Calculated properties

Calculations on RuAl (CsCl prototype) with Ru replaced by P at the Σ5 [001](210) STGB (0.84 solute atoms per nm²) with PBEsol (remark: not checked against measurements) yield a segregation energy from the same sort of site in bulk RuAl (negative if bound) at the most stable site of -2.61 eV.